Calculated properties

r2SCAN gives MgHfCu2 in Fm-3m a colour CIELAB (L*) of 69, a colour CIELAB (a*) of 9, a colour CIELAB (b*) of -2 and a colour CIELAB (C*) of 9.

r2SCAN gives Al₅Cu₇Ti in Imm2 a colour CIELAB (L*) of 80, a colour CIELAB (a*) of 3, a colour CIELAB (b*) of 1 and a colour CIELAB (C*) of 3.

r2SCAN predicts that Ga₂ZnIr₂ in P4/mbm has a colour CIELAB (L*) of 78, a colour CIELAB (a*) of -1, a colour CIELAB (b*) of 5 and a colour CIELAB (C*) of 5.

r2SCAN gives Sn₄Pd₂Sb in R3̄m a colour CIELAB (L*) of 89, a colour CIELAB (a*) of -1, a colour CIELAB (b*) of 2 and a colour CIELAB (C*) of 2.

r2SCAN+rVV10 predicts that GeAs₃ in R3̄m has a colour CIELAB (L*) of 74, a colour CIELAB (a*) of -2, a colour CIELAB (b*) of -4 and a colour CIELAB (C*) of 4.

r2SCAN gives Ni₇Ge₄ in P6̄m2 a colour CIELAB (L*) of 74, a colour CIELAB (a*) of 0.00, a colour CIELAB (b*) of 7 and a colour CIELAB (C*) of 7.

r2SCAN predicts that tetragonal Nb₅Ge₃ has a colour CIELAB (L*) of 78, a colour CIELAB (a*) of 1, a colour CIELAB (b*) of 3 and a colour CIELAB (C*) of 3.

r2SCAN+rVV10 gives Bi₂ZnMgBa in P3m1 a colour CIELAB (L*) of 72, a colour CIELAB (a*) of 2, a colour CIELAB (b*) of -4 and a colour CIELAB (C*) of 4.

r2SCAN gives Li3Cu4Ga2 in P-3m1 a colour CIELAB (L*) of 94, a colour CIELAB (a*) of -7, a colour CIELAB (b*) of 24 and a colour CIELAB (C*) of 25.

r2SCAN predicts that Zn₁₁PdSc in C2/m has a colour CIELAB (L*) of 80, a colour CIELAB (a*) of 5, a colour CIELAB (b*) of -1 and a colour CIELAB (C*) of 5.

r2SCAN+rVV10 predicts that WTa₂Se₆ in C2/m has a colour CIELAB (L*) of 69, a colour CIELAB (a*) of -5, a colour CIELAB (b*) of 3 and a colour CIELAB (C*) of 6.

r2SCAN gives Pd5PtCu6 in Cmmm a colour CIELAB (L*) of 82, a colour CIELAB (a*) of 0.00, a colour CIELAB (b*) of 4 and a colour CIELAB (C*) of 4.

r2SCAN gives AlZnV₂ in P4/mmm a colour CIELAB (L*) of 78, a colour CIELAB (a*) of 2, a colour CIELAB (b*) of -3 and a colour CIELAB (C*) of 3.

r2SCAN predicts that Ga₂Au₂Mg₃ in Cmmm has a colour CIELAB (L*) of 90, a colour CIELAB (a*) of 1, a colour CIELAB (b*) of 1 and a colour CIELAB (C*) of 2.

r2SCAN predicts that Sn₃Mg₄Ca in P4/mmm has a colour CIELAB (L*) of 79, a colour CIELAB (a*) of -1, a colour CIELAB (b*) of -4 and a colour CIELAB (C*) of 4.

r2SCAN predicts that CuNiSb₄ in P2₁/c has a colour CIELAB (L*) of 86, a colour CIELAB (a*) of 0.00, a colour CIELAB (b*) of 0.00 and a colour CIELAB (C*) of 0.00.

r2SCAN gives SnAg₂Mg₈ in C2/m a colour CIELAB (L*) of 91, a colour CIELAB (a*) of 1, a colour CIELAB (b*) of -1 and a colour CIELAB (C*) of 1.

r2SCAN gives SrScIn in P63/mmc a colour CIELAB (L*) of 76, a colour CIELAB (a*) of 7, a colour CIELAB (b*) of 7 and a colour CIELAB (C*) of 10.

r2SCAN+rVV10 predicts that In₃SbS₂ in Pmn2₁ has a colour CIELAB (L*) of 72, a colour CIELAB (a*) of -1, a colour CIELAB (b*) of 1 and a colour CIELAB (C*) of 1.

r2SCAN gives Zn₃Au₅ in P4/mmm a colour CIELAB (L*) of 90, a colour CIELAB (a*) of 3, a colour CIELAB (b*) of 12 and a colour CIELAB (C*) of 13.

r2SCAN predicts that IrMo₂Ta₃ in Cmmm has a colour CIELAB (L*) of 84, a colour CIELAB (a*) of -3, a colour CIELAB (b*) of 4 and a colour CIELAB (C*) of 5.

r2SCAN gives Y5Ru2Bi in I4/mcm a colour CIELAB (L*) of 77, a colour CIELAB (a*) of 1, a colour CIELAB (b*) of 3 and a colour CIELAB (C*) of 3.

r2SCAN gives SnNbS2 in P-6m2 a colour CIELAB (L*) of 72, a colour CIELAB (a*) of 1, a colour CIELAB (b*) of 1 and a colour CIELAB (C*) of 1.

r2SCAN predicts that La2AgAu3Ge4 in P-4m2 has a colour CIELAB (L*) of 78, a colour CIELAB (a*) of -1, a colour CIELAB (b*) of 0.00 and a colour CIELAB (C*) of 1.

r2SCAN gives Co₄ZrY in F4̄3m a colour CIELAB (L*) of 82, a colour CIELAB (a*) of -1, a colour CIELAB (b*) of -1 and a colour CIELAB (C*) of 1.

r2SCAN gives SnAuPdRh in Pmmm a colour CIELAB (L*) of 79, a colour CIELAB (a*) of 0.00, a colour CIELAB (b*) of 3 and a colour CIELAB (C*) of 3.

r2SCAN gives InNi₇As₂ in I4/mmm a colour CIELAB (L*) of 81, a colour CIELAB (a*) of -1, a colour CIELAB (b*) of 11 and a colour CIELAB (C*) of 11.

r2SCAN predicts that TiMoGa in I4/mmm has a colour CIELAB (L*) of 80, a colour CIELAB (a*) of 1, a colour CIELAB (b*) of 5 and a colour CIELAB (C*) of 5.

r2SCAN gives Au₂IrSc₅ in Pbam a colour CIELAB (L*) of 75, a colour CIELAB (a*) of 0.00, a colour CIELAB (b*) of 9 and a colour CIELAB (C*) of 9.

r2SCAN gives Sr3Au2In in P4/mmm a colour CIELAB (L*) of 77, a colour CIELAB (a*) of 4, a colour CIELAB (b*) of 16 and a colour CIELAB (C*) of 16.

r2SCAN gives AgPtLa₂ in P4/mmm a colour CIELAB (L*) of 77, a colour CIELAB (a*) of -7, a colour CIELAB (b*) of 6 and a colour CIELAB (C*) of 9.

r2SCAN gives Ba4Pd2O in I4/mmm a colour CIELAB (L*) of 70, a colour CIELAB (a*) of -4, a colour CIELAB (b*) of 3 and a colour CIELAB (C*) of 5.